- V$_{6}$CN$_{2}$ (P-31m, no. 162): DFT-LDA theoretical band gap 0.0 eV
- CsTl$_{2}$NbSe$_{4}$ (I-42m, no. 121): PET-MAD-S 1.6 (machine-learned potential) (remark: without LO-TO splitting) top optical phonon 309 cm⁻¹
- LiYTeSe (R3m): r²SCAN theoretical band gap 1.5 eV
- BaGa$_{2}$SiSe$_{6}$ (P1, no. 1): GW (G0W0 from PBEsol) theoretical band gap 3.3 eV [experimental value: BaGa2SiSe6 (trigonal, R3): band gap = 2.88 eV]